With LDA on r²SCAN+rVV10 geometries, we obtain for a free-standing (211) film of 5 cation layers cut from antipolar orthorhombic (Pbca) Hf0.5Zr0.5O2 (indexed on a 10.0 × 5.2 × 5.1 Å cell, Hf and Zr in alternate planes, with 4 H2O taken up on each face per 90 Å² cell) (remark: the same calculation in r2SCAN+rVV10 missed its lab check) a surface energy per unit area (mean of both faces, relative to the crystal and free H2O at 0 K) of 0.2 J m-2 and a reaction energy per H$_2$O taken up by the bare film (negative if exothermic) of -1.769 eV.
With r²SCAN+rVV10, we obtain for a slab model of the orthorhombic Pbcn HfO$_2$ (110) surface (free-standing, 6 cation layers) (hkl relative to a 4.9 Å × 5.7 Å × 5.2 Å cell, unpassivated) (remark: not checked against measurements) a surface energy per unit area (mean of both faces) of 1.8 J m-2, an energy above the bulk monoclinic (P21/c) polymorph of 491.7 meV per cation, a bulk energy of the parent phase with respect to monoclinic P21/c bulk of 120.4 meV per cation and an absolute difference in E$_{vac}$ between the top and bottom surfaces of 0.00 eV.
With r²SCAN+rVV10, we obtain for a slab model of the monoclinic ZrO$_2$ (111) surface (P21/c, free-standing, 5 cation layers) (2 O replaced by NH on each surface per 49 Å² cell) (remark: not checked against measurements) a surface energy per unit area (mean of both faces, relative to the crystal and free NH3 and H2O at 0 K) of 2.2 J m-2, an E − E$_{ref}$ (ref.: bulk monoclinic P21/c with isolated NH$_3$ and H$_2$O at 0 K) of 678.4 meV per cation and a reaction energy relative to the bare film per O replaced by NH, with NH$_3$ consumed and H$_2$O released (negative if favorable) of 0.980 eV.
With PBEsol on r²SCAN+rVV10 geometries, we obtain for a free-standing (01-11) film of 6 cation layers cut from hexagonal (P-3m1) La2O3 (3.9 × 3.9 × 6.1 Å cell setting, 2×1 lateral supercell, uptake of 1 H$_2$O per 55 Å² of each surface) (remark: the same calculation in r2SCAN+rVV10 missed its lab check) a surface energy per unit area (mean of both faces, relative to the crystal and free H2O at 0 K) of 0.3 J m-2 and a reaction energy per H$_2$O taken up by the bare film (negative if exothermic) of -1.575 eV.
With optB88-vdW//rev-vdW-DF2, we obtain for the (210) surface of CoSi in P2$_1$3 (outer planes as cut: CoSi/Co/Si/CoSi at depths of 0.0/0.2/0.3/0.4 Å) (remark: not checked against measurements) a surface energy per unit area of 2.1 J m-2.
With r²SCAN+rVV10, we obtain for a free-standing (100)-oriented anatase TiO$_2$ film (I41/amd, 8 cation layers thick) (2×1 supercell, 2 H$_2$O adsorbed on each surface per 72 Å² cell) (remark: this method missed its lab check) a surface energy per unit area (mean of both faces, relative to the crystal and free H2O at 0 K) of 0.5 J m-2 and a reaction energy per H$_2$O taken up by the bare film (negative if exothermic) of -1.023 eV.